DFT results

formula  space group  case  functional  surface energy per unit area [J m-2]
(110)-oriented PdNi2Al3 surface  P4/mmm  4.1 Å film  MACE-MPA-0 (machine-learned potential)  1.46